{"formula": "orthorhombic NiPtO4", "sg": "Cmmm", "xc": "r²SCAN+U", "mean Bader atomic volume of nickel [Å3]": 8.0, "mean Bader atomic volume of platinum [Å3]": 11.5, "mean Bader atomic volume of oxygen [Å3]": 10.8}
{"formula": "PbTi2O5", "sg": "Pmmn", "xc": "DFT-r2SCAN", "Pugh's ratio B/G": 1.49, "longitudinal wave speed c_L [km/s]": 4.23, "transverse acoustic velocity [km/s]": 2.52, "average sound velocity [km/s]": 2.79, "Debye temp. [K]": 347, "κ_L,min [W/m-K]": 0.90}